{"formula": "Pb₂Ge₃Se₅", "sg": "R-3m", "xc": "r2SCAN meta-GGA", "calculated minimum direct energy gap [eV]": 0.225}